ordered Sn$_{0.5}$Ge$_{0.5}$C$_{7}$ (space group P$\bar{4}$m2, No. 115), biaxial ε$_{∥}$ = +1%, (001) plane by GFN1-xTB (tight binding) → ΔE vs. the undeformed cell 2.946 meV per atom, mean in-plane stress (negative in compression) 6.405 GPa